| Formula | System | Method | Remark | E$_{vac}$ − E$_{VBM}$ [eV] |
|---|---|---|---|---|
| zirconium(IV) sulfide | sheet, strained -1.5% along both in-plane axes | HSEsol | - | 6.97 |
| Hf$_3$Se$_5$S | sheet, strained +0.8% along both in-plane axes | PBE | - | 5.75 |
| SnScSbTe$_4$ | sheet | HSE03 | doubtful | 5.76 |
| tungsten disulphide | sheet, uniaxial strain ε$_{yy}$ = +0.8%, y in-plane and ⊥ shortest lattice vector | PBEsol | - | 5.75 |
| Ti$_4$N$_4$Cl$_3$Br | sheet | HSE06 | doubtful | 7.08 |
| BiSb$_3$Te$_6$ | sheet, strained +2% along both in-plane axes | PBE | - | 5.22 |
| indium monosulfide | sheet, +3% uniaxial strain along the shortest lattice vector | r2SCAN+D3(BJ) | - | 6.60 |
| SnBiSbTe4 | sheet | PBE | - | 5.10 |